GGA-PBE run on Ga3AlPAs3 (Amm2), -0.8% uniaxial strain along [010] finished: hole effective mass m_h* harmonically averaged over directions = 0.126 m_0, E_strained − E_unstrained = 0.554 meV per atom, axial stress under uniaxial loading (tensile positive) = -0.898 GPa
GGA-PBEsol run on L12 PdAu3 (Pm-3m, #221), +3% uniaxial strain along [001], other dimensions held finished: calculated energy gap = 0.00 eV
GGA-PBE run on NbSiC2 (P-4m2) finished: formation energy = 0.21 eV atom⁻¹
rev-vdW-DF2 run on Ge2SbGaSe5 (P3m1, #156) finished: volume per atom = 23.5 Å^3/atom